{"formula": "BaSrHf2O6", "sg": "Cmmm", "xc": "SevenNet-l3i5 (machine-learned potential)", "bulk modulus B_0 [GPa]": 153}
{"formula": "TiVSiGe", "sg": "Pmm2", "xc": "PBE", "bulk modulus B_0 [GPa]": 142}